DFT results

## cubic intermetallic IrAl (No. 221), freestanding 0.45-nm-thick (100)-oriented thin film, 3-atomic-layer slab, Al termination on both surfaces, 300 K, current ∥ [011]
PBEsol on rescaled r2SCAN geometries results
remark: not checked against measurements
width-normalized ballistic conductance at ΔEF = -0.2 eV: 4.12 G₀/nm
width-normalized ballistic conductance at ΔEF = -0.1 eV: 4.53 G₀/nm
width-normalized ballistic conductance at ΔEF = +0.1 eV: 5.86 G₀/nm
width-normalized ballistic conductance at ΔEF = +0.2 eV: 6.14 G₀/nm

## orthorhombic TiSi₂ (titanium silicide) (No. 70), freestanding 0.64-nm-thick (001)-oriented thin film, axes a, b, c in increasing length, film of 3 atomic layers with an ordered N adsorbate layer of 5.1 atoms per nm² on top, conduction along [1-10] at 300 K
PBEsol on rescaled r2SCAN geometries results
remark: not checked against measurements
width-normalized ballistic conductance at ΔEF = -0.2 eV: 3.08 G₀/nm
width-normalized ballistic conductance at ΔEF = -0.1 eV: 2.63 G₀/nm
width-normalized ballistic conductance at ΔEF = +0.1 eV: 3.34 G₀/nm
width-normalized ballistic conductance at ΔEF = +0.2 eV: 4.22 G₀/nm

## cubic intermetallic NiAl (No. 221), freestanding 0.74-nm-thick (111)-oriented thin film, 9 atomic planes, Al termination on each side, ordered F adsorption on the top surface at 7.1 atoms nm⁻², [1-21] transport at 300 K
r2SCAN meta-GGA results
remark: not checked against measurements
width-normalized ballistic conductance at ΔEF = -0.2 eV: 7.67 G₀/nm
width-normalized ballistic conductance at ΔEF = -0.1 eV: 8.11 G₀/nm
width-normalized ballistic conductance at ΔEF = +0.1 eV: 9.92 G₀/nm
width-normalized ballistic conductance at ΔEF = +0.2 eV: 10.5 G₀/nm

## cubic TiN (titanium nitride) (No. 225), freestanding 3.06-nm-thick (111)-oriented thin film, 25-atomic-layer slab, Ti termination on both surfaces, 300 K, current ∥ [10-1]
RPBE on rescaled r2SCAN geometries results
remark: not checked against measurements
width-normalized ballistic conductance at ΔEF = -0.2 eV: 25.8 G₀/nm
width-normalized ballistic conductance at ΔEF = -0.1 eV: 27.2 G₀/nm
width-normalized ballistic conductance at ΔEF = +0.1 eV: 29.7 G₀/nm
width-normalized ballistic conductance at ΔEF = +0.2 eV: 30.9 G₀/nm

## cubic Ir (No. 225), freestanding 0.96-nm-thick (100)-oriented thin film, d = 5 ML, current parallel to [001], T = 300 K
r2SCAN meta-GGA results
remark: not checked against measurements
width-normalized ballistic conductance at ΔEF = -0.2 eV: 21.4 G₀/nm
width-normalized ballistic conductance at ΔEF = -0.1 eV: 21.3 G₀/nm
width-normalized ballistic conductance at ΔEF = +0.1 eV: 21.6 G₀/nm
width-normalized ballistic conductance at ΔEF = +0.2 eV: 22.1 G₀/nm

## tetragonal intermetallic TiAl (No. 123), freestanding 1.83-nm-thick (001)-oriented thin film, indices of the four-atom cell, 9 atomic layers, both faces Al-terminated, 300 K, current along [1-10]
r2SCAN meta-GGA results
remark: not checked against measurements
ballistic conductance per unit width: 15.6 G₀/nm
G_ballistic/A: 0.661 ×10¹⁵ S/m²
per-area ballistic conductance ratio (G/A)/(G/A)_bulk: 0.786
relative conductivity σ/σ_bulk (constant-τ approximation, same τ for both): 0.731

## NiSi (Pnma), free-standing 0.84 nm thick (001) film, 12 atomic layers, both faces Si-terminated and cut 0.59 Å above the next Ni layer, with 5.9 H atoms/nm² adsorbed in an ordered layer on the top face, 300 K, current along [010]
r2SCAN meta-GGA results
remark: not checked against measurements
ballistic conductance per unit width: 5.32 G₀/nm
G_ballistic/A: 0.493 ×10¹⁵ S/m²
per-area ballistic conductance ratio (G/A)/(G/A)_bulk: 0.871
relative conductivity σ/σ_bulk (constant-τ approximation, same τ for both): 0.668

## NiSi2 (Fm-3m), free-standing 3.05 nm thick (110) film, 16 atomic layers, 300 K, current along [1-10]
r2SCAN meta-GGA results
remark: not checked against measurements
width-normalized ballistic conductance at ΔEF = -0.2 eV: 15.2 G₀/nm
width-normalized ballistic conductance at ΔEF = -0.1 eV: 16.3 G₀/nm
width-normalized ballistic conductance at ΔEF = +0.1 eV: 16.9 G₀/nm
width-normalized ballistic conductance at ΔEF = +0.2 eV: 19.3 G₀/nm

## MoSi2 (I4/mmm), free-standing 0.59 nm thick (101) film, 6 atomic layers, both faces Si-terminated and cut 0.99 Å above the next Mo layer, with 7.4 H atoms/nm² adsorbed in an ordered layer on the top face, 300 K, current along [1-1-1]
PBEsol on rescaled r2SCAN geometries results
remark: not checked against measurements
ballistic conductance per unit width: 2.92 G₀/nm
G_ballistic/A: 0.383 ×10¹⁵ S/m²
per-area ballistic conductance ratio (G/A)/(G/A)_bulk: 2.46
relative conductivity σ/σ_bulk (constant-τ approximation, same τ for both): 1.26
ballistic conductance ratio G/G_clean (same crystallographic direction): 0.646

## cubic intermetallic CoAl (No. 221), freestanding 0.8-nm-thick (110)-oriented thin film, 4 atomic planes, ordered array of 8.9 F adatoms per nm² on the upper surface, at 300 K, current flow in the [1-10] direction
r2SCAN on rescaled PBEsol geometries results
remark: not checked against measurements
ballistic conductance per unit width: 5.15 G₀/nm
G_ballistic/A: 0.500 ×10¹⁵ S/m²
per-area ballistic conductance ratio (G/A)/(G/A)_bulk: 1.32
relative conductivity σ/σ_bulk (constant-τ approximation, same τ for both): 0.581
ballistic conductance ratio G/G_clean (same crystallographic direction): 0.844

## hexagonal MoP (molybdenum phosphide) (No. 187), freestanding 3.08-nm-thick (10-10)-oriented thin film, 22-atomic-layer slab, asymmetrically terminated, topmost layer P, 300 K, J ∥ [1-210]
PBEsol + non-self-consistent spin-orbit coupling on rescaled r2SCAN geometries results
remark: not checked against measurements
width-normalized ballistic conductance at ΔEF = -0.2 eV: 23.9 G₀/nm
width-normalized ballistic conductance at ΔEF = -0.1 eV: 22.0 G₀/nm
width-normalized ballistic conductance at ΔEF = +0.1 eV: 21.9 G₀/nm
width-normalized ballistic conductance at ΔEF = +0.2 eV: 21.9 G₀/nm

## cubic intermetallic RuAl (No. 221), freestanding 1.05-nm-thick (110)-oriented thin film, 5 atomic planes, ordered array of 7.9 N adatoms per nm² on the upper surface, at 300 K, current flow in the [1-10] direction
PBEsol on rescaled r2SCAN geometries results
remark: not checked against measurements; functionals differ widely on its moments
ballistic conductance per unit width: 7.29 G₀/nm
G_ballistic/A: 0.537 ×10¹⁵ S/m²
per-area ballistic conductance ratio (G/A)/(G/A)_bulk: 0.392
relative conductivity σ/σ_bulk (constant-τ approximation, same τ for both): 0.193
ballistic conductance ratio G/G_clean (same crystallographic direction): 0.582

## cubic CoSi₂ (cobalt silicide) (No. 225), freestanding 1.84-nm-thick (111)-oriented thin film, 18 atomic planes, both sides ending in Si 0.77 Å above the adjacent Co plane as cut, ordered N overlayer adsorbed on the upper side at 8.2 atoms nm⁻², current in the [10-1] direction at 300 K
RPBE on rescaled r2SCAN geometries results
remark: not checked against measurements
ballistic conductance per unit width: 15.1 G₀/nm
G_ballistic/A: 0.626 ×10¹⁵ S/m²
per-area ballistic conductance ratio (G/A)/(G/A)_bulk: 0.799
relative conductivity σ/σ_bulk (constant-τ approximation, same τ for both): 0.597
ballistic conductance ratio G/G_clean (same crystallographic direction): 0.786

## cubic Mo (No. 229), freestanding 1.1-nm-thick (100)-oriented thin film, 7 atomic planes, ordered array of 10.1 F adatoms per nm² on the upper surface, at 300 K, current flow in the [001] direction
RPBE on rescaled r2SCAN geometries results
remark: not checked against measurements
ballistic conductance per unit width: 13.2 G₀/nm
G_ballistic/A: 0.921 ×10¹⁵ S/m²
per-area ballistic conductance ratio (G/A)/(G/A)_bulk: 0.739
relative conductivity σ/σ_bulk (constant-τ approximation, same τ for both): 0.439

## tetragonal intermetallic Al₃Ti (No. 139), freestanding 1.14-nm-thick (112)-oriented thin film, D022 structure, 5 atomic layers, 300 K, current along [1-10]
r2SCAN meta-GGA results
remark: not checked against measurements; magnetic here, unlike the bulk, perhaps spuriously; functionals differ widely on its moments
width-normalized ballistic conductance at ΔEF = -0.2 eV: 5.90 G₀/nm
width-normalized ballistic conductance at ΔEF = -0.1 eV: 5.52 G₀/nm
width-normalized ballistic conductance at ΔEF = +0.1 eV: 4.74 G₀/nm
width-normalized ballistic conductance at ΔEF = +0.2 eV: 5.04 G₀/nm

## cubic Rh (No. 225), freestanding 0.76-nm-thick (100)-oriented thin film, 4 atomic planes, ordered array of 6.9 O adatoms per nm² on the upper surface, at 300 K, current flow in the [001] direction
RPBE on rescaled r2SCAN geometries results
remark: not checked against measurements
ballistic conductance per unit width: 14.2 G₀/nm
G_ballistic/A: 1.43 ×10¹⁵ S/m²
per-area ballistic conductance ratio (G/A)/(G/A)_bulk: 0.615
relative conductivity σ/σ_bulk (constant-τ approximation, same τ for both): 0.347

## TaN (P-6m2), free-standing 0.44 nm thick (11-20) film, 3 atomic layers, 300 K, current along [1-100]
r2SCAN meta-GGA results
remark: not checked against measurements; magnetic here, unlike the bulk, perhaps spuriously
width-normalized ballistic conductance at ΔEF = -0.2 eV: 2.83 G₀/nm
width-normalized ballistic conductance at ΔEF = -0.1 eV: 2.96 G₀/nm
width-normalized ballistic conductance at ΔEF = +0.1 eV: 2.91 G₀/nm
width-normalized ballistic conductance at ΔEF = +0.2 eV: 3.48 G₀/nm

## cubic Al (No. 225), freestanding 1.79-nm-thick (100)-oriented thin film, d = 9 ML, current parallel to [001], T = 300 K
r2SCAN meta-GGA results
remark: not checked against measurements
ballistic conductance per unit width: 32.1 G₀/nm
G_ballistic/A: 1.39 ×10¹⁵ S/m²
per-area ballistic conductance ratio (G/A)/(G/A)_bulk: 0.939
relative conductivity σ/σ_bulk (constant-τ approximation, same τ for both): 0.904

## W (Im-3m), free-standing 2.92 nm thick (110) film, 13 atomic layers, 300 K, current along [001]
PBEsol on rescaled r2SCAN geometries results
remark: not checked against measurements
width-normalized ballistic conductance at ΔEF = -0.2 eV: 36.9 G₀/nm
width-normalized ballistic conductance at ΔEF = -0.1 eV: 37.3 G₀/nm
width-normalized ballistic conductance at ΔEF = +0.1 eV: 42.9 G₀/nm
width-normalized ballistic conductance at ΔEF = +0.2 eV: 45.8 G₀/nm

## cubic CoSi (cobalt silicide) (No. 198), freestanding 0.88-nm-thick (100)-oriented thin film, 16-atomic-layer slab, Co/Si termination on both sides, each cleaved 0.87 Å above the next Co/Si layer, in-plane current along the less conductive <100> direction at 300 K
PBEsol on rescaled r2SCAN geometries results
remark: not checked against measurements; functionals differ widely on its moments
ballistic conductance per unit width: 4.53 G₀/nm
G_ballistic/A: 0.400 ×10¹⁵ S/m²
per-area ballistic conductance ratio (G/A)/(G/A)_bulk: 5.29
relative conductivity σ/σ_bulk (constant-τ approximation, same τ for both): 4.11

## cubic Ag (No. 225), freestanding 0.73-nm-thick (110)-oriented thin film, d = 5 ML, current parallel to [001], T = 300 K
PBEsol on rescaled r2SCAN geometries results
remark: not checked against measurements
ballistic conductance per unit width: 7.54 G₀/nm
G_ballistic/A: 0.816 ×10¹⁵ S/m²
per-area ballistic conductance ratio (G/A)/(G/A)_bulk: 0.937
relative conductivity σ/σ_bulk (constant-τ approximation, same τ for both): 0.791

## orthorhombic TiSi (titanium silicide) (No. 62), freestanding 0.65-nm-thick (100)-oriented thin film, 8-atomic-layer slab, both surfaces Ti-terminated, unrelaxed spacing of 0.86 Å to the subsurface Si layer, T = 300 K, transport along [010]
RPBE on rescaled r2SCAN geometries results
remark: not checked against measurements; very sensitive to the Fermi level
width-normalized ballistic conductance at ΔEF = -0.2 eV: 4.59 G₀/nm
width-normalized ballistic conductance at ΔEF = -0.1 eV: 2.16 G₀/nm
width-normalized ballistic conductance at ΔEF = +0.1 eV: 3.32 G₀/nm
width-normalized ballistic conductance at ΔEF = +0.2 eV: 5.30 G₀/nm

## tetragonal NbAs (niobium arsenide) (No. 109), freestanding 0.68-nm-thick (112)-oriented thin film, 6-atomic-layer slab, asymmetrically terminated, topmost layer Nb, 300 K, J ∥ [11-1]
RPBE on rescaled r2SCAN geometries results
remark: not checked against measurements; functionals differ widely on its moments; very sensitive to the Fermi level
ballistic conductance per unit width: 1.17 G₀/nm
G_ballistic/A: 0.133 ×10¹⁵ S/m²
per-area ballistic conductance ratio (G/A)/(G/A)_bulk: 4.17
relative conductivity σ/σ_bulk (constant-τ approximation, same τ for both): 2.19
percentage of ballistic conductance carried by majority-spin electrons: 67 %

## cubic intermetallic Al₃Sc (No. 221), freestanding 1.89-nm-thick (111)-oriented thin film, 8 atomic planes, ordered array of 3.5 H adatoms per nm² on the upper surface, at 300 K, current flow in the [10-1] direction
RPBE on rescaled r2SCAN geometries results
remark: not checked against measurements
ballistic conductance per unit width: 8.06 G₀/nm
G_ballistic/A: 0.327 ×10¹⁵ S/m²
per-area ballistic conductance ratio (G/A)/(G/A)_bulk: 0.582
relative conductivity σ/σ_bulk (constant-τ approximation, same τ for both): 0.342
ballistic conductance ratio G/G_clean (same crystallographic direction): 0.862

## cubic Ta (No. 229), freestanding 0.7-nm-thick (110)-oriented thin film, d = 3 ML, current parallel to [1-1-1], T = 300 K
RPBE on rescaled r2SCAN geometries results
remark: not checked against measurements
width-normalized ballistic conductance at ΔEF = -0.2 eV: 13.0 G₀/nm
width-normalized ballistic conductance at ΔEF = -0.1 eV: 12.6 G₀/nm
width-normalized ballistic conductance at ΔEF = +0.1 eV: 13.5 G₀/nm
width-normalized ballistic conductance at ΔEF = +0.2 eV: 13.3 G₀/nm

## hexagonal Co (No. 194), freestanding 0.99-nm-thick (0001)-oriented thin film, d = 5 ML, current parallel to [1-100], T = 300 K
GGA-PBEsol results
remark: not checked against measurements; a lower magnetic state may have been missed
width-normalized ballistic conductance at ΔEF = -0.2 eV: 15.6 G₀/nm
width-normalized ballistic conductance at ΔEF = -0.1 eV: 16.3 G₀/nm
width-normalized ballistic conductance at ΔEF = +0.1 eV: 15.2 G₀/nm
width-normalized ballistic conductance at ΔEF = +0.2 eV: 15.5 G₀/nm

## cubic intermetallic RhAl (No. 221), freestanding 3.01-nm-thick (111)-oriented thin film, 35-atomic-layer slab, Al termination on both surfaces, 300 K, current ∥ [1-21]
PBEsol + non-self-consistent spin-orbit coupling on rescaled r2SCAN geometries results
remark: not checked against measurements
width-normalized ballistic conductance at ΔEF = -0.2 eV: 15.2 G₀/nm
width-normalized ballistic conductance at ΔEF = -0.1 eV: 15.8 G₀/nm
width-normalized ballistic conductance at ΔEF = +0.1 eV: 15.2 G₀/nm
width-normalized ballistic conductance at ΔEF = +0.2 eV: 16.5 G₀/nm

## hexagonal Os (No. 194), freestanding 1.19-nm-thick (10-10)-oriented thin film, 10 atomic layers, both surfaces Os-terminated and cleaved 0.79 Å above the next layer, T = 300 K, transport along [0001]
PBEsol on rescaled r2SCAN geometries results
remark: not checked against measurements; functionals differ widely on its moments
ballistic conductance per unit width: 15.9 G₀/nm
G_ballistic/A: 1.04 ×10¹⁵ S/m²
per-area ballistic conductance ratio (G/A)/(G/A)_bulk: 0.720
relative conductivity σ/σ_bulk (constant-τ approximation, same τ for both): 0.420

## cubic intermetallic Mo₃Al (No. 223), freestanding 0.75-nm-thick (111)-oriented thin film, 11-atomic-layer slab, Al termination on both surfaces, 300 K, current ∥ [1-21]
RPBE on rescaled r2SCAN geometries results
remark: not checked against measurements
ballistic conductance per unit width: 2.14 G₀/nm
G_ballistic/A: 0.219 ×10¹⁵ S/m²
per-area ballistic conductance ratio (G/A)/(G/A)_bulk: 0.428
relative conductivity σ/σ_bulk (constant-τ approximation, same τ for both): 0.114

## cubic Au (No. 225), freestanding 0.62-nm-thick (100)-oriented thin film, d = 3 ML, current parallel to [001], T = 300 K
PBEsol + non-self-consistent spin-orbit coupling on rescaled r2SCAN geometries results
remark: not checked against measurements
width-normalized ballistic conductance at ΔEF = -0.2 eV: 7.45 G₀/nm
width-normalized ballistic conductance at ΔEF = -0.1 eV: 7.59 G₀/nm
width-normalized ballistic conductance at ΔEF = +0.1 eV: 7.71 G₀/nm
width-normalized ballistic conductance at ΔEF = +0.2 eV: 7.59 G₀/nm

## tetragonal intermetallic CuAl₂ (No. 140), freestanding 2.9-nm-thick (100)-oriented thin film, 29-layer slab, Al-terminated on both sides, outermost Al–Al interlayer spacing 1.09 Å before relaxation, transport along [010] at 300 K
r2SCAN meta-GGA results
remark: not checked against measurements
ballistic conductance per unit width: 27.6 G₀/nm
G_ballistic/A: 0.737 ×10¹⁵ S/m²
per-area ballistic conductance ratio (G/A)/(G/A)_bulk: 0.794
relative conductivity σ/σ_bulk (constant-τ approximation, same τ for both): 0.654

## orthorhombic Ru₂Si (ruthenium silicide) (No. 62), freestanding 0.99-nm-thick (001)-oriented thin film, 16-atomic-layer slab, both surfaces Si-terminated, unrelaxed spacing of 0.24 Å to the subsurface Ru layer, T = 300 K, transport along [100]
r2SCAN meta-GGA results
remark: not checked against measurements
ballistic conductance per unit width: 5.11 G₀/nm
G_ballistic/A: 0.401 ×10¹⁵ S/m²
per-area ballistic conductance ratio (G/A)/(G/A)_bulk: 0.801
relative conductivity σ/σ_bulk (constant-τ approximation, same τ for both): 0.698